## hexagonal Cr2AlC (10-10) with a bcc Na (100) overlayer
r2SCAN+rVV10 results
work of separation: 1.04 J/m²
shortest distance across: 2.47 Å
contact potential: -1.78 eV

## Ag (111)/Ta-terminated ε-TaN-structured TaN (0001)
r2SCAN+rVV10 results
work of separation: 3.57 J/m²
work of adhesion (at most twice the metal's surface energy): 2.48 J/m²
contact angle: 0 degrees
spacing: 2.24 Å

## rhombohedral RbSmO2 (10-11) with a chalcopyrite MgGeAs2 (110) overlayer, fit 3
r2SCAN+rVV10 results
work of separation: 0.744 J/m²
shortest distance across: 1.82 Å
interface dipole: 3.21 eV

## cubic GaAs (110) with a tetragonal ZnSnP2 (110) overlayer
r2SCAN+rVV10 results
work of separation: 1.81 J/m²
shortest distance across: 2.34 Å
interface dipole: 0.0725 eV

## orthorhombic MgGeN2 (010) with an orthorhombic P (010) overlayer
r2SCAN+rVV10 results
work of separation: 0.622 J/m²
shortest distance across: 1.70 Å
interface dipole: 0.706 eV

## Fm-3m La(100) on P63mc BeO(10-10)
r2SCAN+rVV10 results
remark: this method failed a lab check: work of separation
work of separation: 0.924 J/m²

## stannite Cu2CdGeTe4 (110) with a tetragonal W2B (101) overlayer
r2SCAN+rVV10 results
remark: this method failed a lab check: work of separation
work of separation: 2.68 J/m²

## orthorhombic YBO3 (100) with a hexagonal MoSe2 (0001) overlayer
r2SCAN+rVV10 results
work of separation: 0.446 J/m²
shortest distance across: 2.92 Å
interface dipole: 0.0529 eV

## thortveitite-type Lu2Si2O7 (010) with an orthorhombic GeSe (100) overlayer
r2SCAN+rVV10 results
work of separation: 0.712 J/m²
shortest distance across: 1.94 Å
interface dipole: 1.32 eV

## orthorhombic PtO2 (110) with a cubic NbN (100) overlayer
r2SCAN+rVV10 results
remark: this method failed a lab check: work of separation
work of separation: 3.59 J/m²

## PbFCl-type NdOCl (001) with a monoclinic Gd3BiO3 (100) overlayer
r2SCAN+rVV10 results
work of separation: 0.615 J/m²
shortest distance across: 2.86 Å
interface dipole: -0.0646 eV

## tetragonal CuInSe2 (101) with a rhombohedral RbLuSe2 (0001) overlayer
r2SCAN+rVV10 results
work of separation: 0.376 J/m²
shortest distance across: 3.35 Å
interface dipole: -3.61 eV

## cubic PbTiO3 (110) with a rhombohedral BiFeO3 (11-20) overlayer
r2SCAN+rVV10 results
work of separation: 2.58 J/m²
shortest distance across: 1.92 Å
interface dipole: 0.405 eV

## rhombohedral RbErO2 (0001) with a rhombohedral Sb2Te3 (0001) overlayer, fit 2
r2SCAN+rVV10 results
work of separation: 0.373 J/m²
shortest distance across: 3.55 Å
interface dipole: 3.28 eV

## α-Bi2Ti4O11 (100) with a B2 HoRh (100) overlayer
r2SCAN+rVV10 results
remark: this method failed a lab check: work of separation
work of separation: 2.65 J/m²

## P42/mnm MoO2(101) on P63/mmc Ru(10-11), fit 4
r2SCAN+rVV10 results
work of separation: 3.73 J/m²
shortest distance across: 2.05 Å